Computed values

model 2 of the SiO₂/Si(111) interface, Si atom (bonded to 1 O at 1.55 Å and 3 Si at 2.36 to 2.41 Å; 1.5 Å from the defect's centre; 0.7 Å into the Si from the interface) at an O dangling bond (backed by one Si) (charge -1; 0.8 Å into the amorphous SiO2 from the interface) in a stack; HSE06 ΔSCF (remark: atoms' shifts narrowly missed their lab check; one small model of the interface; the frozen core made Si's shifts 12% too large in test molecules); core-level Si 2p binding-energy shift (relative to the mean line inside the Si without the defect) -0.82 eV
wurtzite GaN (P63mc), Li on Ga's site next to a vacancy of N, charge 0, spin 1/2, about Cs symmetry, nucleus: N with 4 Ga at 1.91 to 1.98 Å, 1.91 Å from the atom with the most spin, mean of 2 alike; HSE06 (remark: this charge is never the stable one); isotropic ¹⁴N hyperfine coupling a 7.43 MHz; axial ¹⁴N hyperfine coupling b (A∥ = a + 2b) 2.04 MHz; quadrupole coupling eQVzz/h of ¹⁴N 0.52 MHz; field-gradient asymmetry η 0.43; net spin on the atom (in its Voronoi cell) 0.041 electrons; net s spin on the atom (in its PAW sphere) 0.003 electrons
gas-phase protolysis Mo(CH2CHCH2)Cp(CO)2 + H2O2 → Mo(OOH)Cp(CO)2 + CH3CHCH2; ωB97X-D3(BJ); Mo-O distance (new bond in the first product) 2.06 Å; Mo-O Mayer bond order (new bond in the first product) 1.10; Hirshfeld charge on the Mo in the first product 0.41 e; H-C distance (new bond in the second product) 1.10 Å; H-C Mayer bond order (new bond in the second product) 0.96
silicon (Si), Ni–Ga defect pair (Niᵢ–Ga(Si)), total magnetic moment 1 μB for q = 0 and 0 μB for q = -1; HISS (remark: such values missed their lab check); vertical emission energy if radiative (electron capture at charge 0) 0.33 eV; vertical photoionization energy (electron release from charge -1) 0.59 eV; vertical emission energy if radiative (hole capture at charge -1) 0.83 eV; vertical photoionization energy (hole release from charge 0) 1.09 eV
O vacancy near the a-Al₂O₃/ZnO(112̄0) interface, 1.7 Å into the amorphous Al2O3 from interface 1, total charge +2, reaction: H in the O vacancy + H on a nearby anion → the vacancy + H2; HSE06 (remark: one path at one site in one model; not checked against measurements); forward barrier 0.43 eV; reverse barrier 0.42 eV; reaction energy (final less initial state) 0.01 eV
wurtzite-phase Al₀.₆₇Sc₀.₃₃N(0001) layer between two platinum (111) contacts held at the same potential, 8 cation planes thick, ordered alloy with zigzag chains of the rarer cation, fcc Pt strained to fit the film, abrupt single-domain model, with Mo in place of the metal of the electrode's first plane at its top interface, at the top electrode; r2SCAN+rVV10 (remark: this method missed its lab check; an electrode reconstructed; includes any change in the interface's bonding); change in the electron barrier on polarization switching (pointing away from the electrode minus toward it) -0.70 eV; effective screening length -0.028 Å
rock salt-type ZnS:Mg (50% of cations), fully relaxed, single Zn₂₄Mg₂₄S₄₈ SQS; PBEsol (remark: not checked against measurements); lattice constant a 5.104 Å
ordered Mg₀.₅Zn₀.₅Se (P4̄m2, #115), S-for-Se substitution, alloy with an ordered atomic arrangement; r2SCAN+rVV10 with HSE06 band edges; only stable charge 0.00 e
hydroxylated (0001) surface of hexagonal La₂O₃ with 10.0 OH groups per nm², O atom (in CHO2; bonded to C; accepting an H bond from O) of reacted HCOOH (split into CHO2 (on La) and H (on O)), θ = 0.83 nm⁻²; PBEsol ΔSCF on r2SCAN+rVV10 geometries (remark: not checked against measurements; one of several forms of this termination; the surface is metastable, as it has a lower form; other products may be lower; a little less sure, as it converged slowly); core-level O 1s binding-energy shift (relative to O bonded to C in gaseous HCOOH) -3.70 eV
amorphous In-Ga-Zn-O (In:Ga:Zn = 5:1:3), Zn atom (bonded to 4 O at 1.84 to 2.05 Å), no defects, quench #6; HSE06 on r2SCAN geometries (remark: such values missed their lab check; a learned potential made the glass); quadrupole coupling C_Q of ⁶⁷Zn -27.3 MHz
amorphous InGaZnO₄, Zn atom (bonded to 4 O; 3.80 Å from the defect) at an O vacancy holding one H (charge -1; as H on metal; the missing O was bonded to 3 In; nearest metals In at 1.7 Å, In at 1.8 Å, In at 2.2 Å, Zn at 3.1 Å and In at 3.2 Å); HSE06 on r2SCAN geometries (remark: such values missed their lab check; a learned potential made the glass; it may ionize in a larger cell; metals trap two of the electrons, and in HSE06 such forms are almost never as stable as charge +1); quadrupole coupling C_Q of ⁶⁷Zn 20.1 MHz
interstitial H near the interface of HfO2 on GaN(0001), 1.2 Å into the GaN from interface 1, the Ga face, (0001), of GaN against HfO2, bonded to 1 N at charge +1, bonded to 1 Ga + 1 Hf at charge -1, Fermi level at the VBM of GaN, against H2 molecules; r2SCAN (remark: one site in one model; includes a wider rearrangement of the stack; the H stays a proton, with its electrons on the stack's own atoms; not checked against measurements); formation energy (charge 0) 1.82 eV
anatase TiO₂ supercell of 16 formula units with 1 In and 1 Sb substituting for Ti, stress-free P1 structure, lowest-energy arrangement identified; PBEsol (remark: not checked against measurements); lowest zone-center optical phonon (48-atom cell, no LO-TO splitting) 57 cm-1; highest zone-center optical phonon (48-atom cell, no LO-TO splitting) 823 cm-1
N_O defect near the interface between amorphous Al₂O₃ and the amorphous InGaZn₄O₇ beneath it, 0.3 Å from interface 1 in a-Al₂O₃, coordinated by 1 Al, 1 Ga and 2 Zn; HSE06 (remark: one site in one model; a metastable level; includes a wider rearrangement of the stack; not converged with the cell's size; this method missed its lab check); transition level above valence band of amorphous Al2O3 (+1/0) 1.15 eV; transition level below conduction band of amorphous Al2O3 (+1/0) 4.29 eV
ZnEt2 adsorbed on fluorinated α-Al2O3(1-102), with 8.2 terminal F and 8.2 bridging F per nm², coverage 0.82 per nm², intact; RPBE-D3//r2SCAN+rVV10 (remark: not checked against measurements; the surface is metastable, as it has a lower form; at best metastable, as a reacted form is lower in r2SCAN+rVV10); adsorption energy (negative if bound) -0.38 eV
amorphous In-Ga-Zn-O (In:Ga:Zn = 2:1:2), In atom (with a share of the trapped electrons; neighbours O at 2.11, 2.23, 2.24, 2.25 and 2.41 Å; nearest metal In at 2.93 Å; 1.97 Å from the defect) at an O vacancy (charge 0; the missing O was bonded to 2 In and 1 Ga; nearest metals In at 1.5 Å, In at 2.0 Å, Ga at 2.1 Å, Ga at 3.2 Å and Zn at 3.4 Å); HSE06 on r2SCAN geometries (remark: such values missed their lab check, which had only other elements; a learned potential made the glass); quadrupole coupling C_Q of ¹¹⁵In 215 MHz; field-gradient asymmetry η 0.48
AlCl₃ adsorbed on the mixed aluminum/cobalt-terminated (110) face of CoAl already covered with 6.6 chlorine atoms per square nanometer, supercell area of 0.91 nm²; rev-vdW-DF2 (remark: the layer rearranges into a higher form than its reference, and a lower one may exist; an adsorbed state may be short-lived); shortest bond from adsorbate Al to surface Co 2.36 Å; shortest bond from adsorbate Al to surface Al 3.04 Å; shortest bond from adsorbate Cl to surface Al 2.45 Å; longest Al-Cl bond length within the adsorbate 2.29 Å
bare TiO₂(101) (anatase), reaction MoO2Cl2 → MoO2Cl* + Cl* (dissociative adsorption), 1.16 nm² supercell; transition-state theory on HSE06-D3(BJ)//r2SCAN+rVV10 (remark: r2SCAN+rVV10 missed its lab check on barriers; a lower path may exist); log10 of the rate constant of crossing the barrier in s⁻¹ (from the adsorbed state, 100 °C) 9.4; log10 of the rate constant of crossing the barrier in s⁻¹ (from the adsorbed state, 200 °C) 10.1; log10 of the rate constant of crossing the barrier in s⁻¹ (from the adsorbed state, 300 °C) 10.5; log10 of the rate constant of crossing the barrier in s⁻¹ (from the adsorbed state, 400 °C) 10.8
Ni(CH₂CHCH₂)₂ + Ga(CH₃)₃ → Ni(CH₂CHCH₂)(CH₃) + Ga(CH₂CHCH₂)(CH₃)₂ (gas-phase ligand exchange); r2SCAN-D4//ωB97X-D3(BJ) (remark: not checked against measurements); reaction enthalpy at 298 K 158.9 kJ/mol
diffusion of the pair of substitutional Co and a vacancy on Rh sites along the Σ3 (111)[1-10] symmetric tilt grain boundary in CsCl-type RhAl; PBEsol (remark: not checked against measurements; a path might leave an antisite behind; may depend on the cell's width); migration barrier (along [1-10]) 2.61 eV; migration barrier (along [11-2]) 2.61 eV; migration barrier in the easiest direction minus the bulk's -1.01 eV; migration barrier in the easiest direction minus the bulk's, plus the segregation energy -1.23 eV
germanium (Ge), substitutional Co atom, at the measured lattice, charge -1, spin 1, about C3v symmetry, nucleus: Ge with 4 Ge at 2.45 to 2.47 Å, 3.97 Å from the atom with the most spin, mean of 3 alike; DD-PBE0 on HSE06 geometries (remark: a mean over unlike nuclei or directions; sensitive to the k-mesh); net spin on the atom (in its Voronoi cell) 0.003 electrons
gaseous W(iPr)F5, name: pentafluoro(isopropyl)tungsten; binary-encounter-Bethe (BEB) theory on G0W0 levels//ωB97X-D3(BJ) (remark: not checked against measurements); peak total electron-impact ionization cross section 18.1 Å²; electron energy at the peak of the ionization cross section 97 eV
bare (0001) surface of β-Si₃N₄ in a reconstructed form, one impact of a neutral 50 eV Ar atom, 55° from the surface normal, b = 0.82 Å from N (0.5 Å below top) and b = 1.53 Å from Si (1.9 Å below top), T_slab = 0 K, depth below the uppermost host atom, negative above; r2SCAN molecular dynamics (remark: one trajectory, not a mean); kinetic energy of the projectile (at 0.8 fs) 50.03 eV; kinetic energy of the projectile (at 5 fs) 50.04 eV; kinetic energy of the projectile (at 9.2 fs) 50.03 eV; kinetic energy of the projectile (at 13.4 fs) 49.99 eV; kinetic energy of the projectile (at 17.6 fs) 49.91 eV; kinetic energy of the projectile (at 21.7 fs) 49.62 eV
wurtzite cadmium sulfide (P6₃mc, #186), Bi-for-S substitution, optimal growth conditions for doping, Bi at 0 eV and S at -1.57 eV on a chemical-potential scale where the pure elements are 0; r2SCAN+rVV10 with HSE06 band edges (remark: not checked against measurements); formation energy with Fermi level at valence band top (charge +2) 0.36 eV; formation energy with Fermi level at valence band top (charge +1) 0.83 eV; formation energy with Fermi level at valence band top (charge 0) 1.77 eV; formation energy with Fermi level at valence band top (charge -1) 3.23 eV; formation energy with Fermi level in mid gap 1.77 eV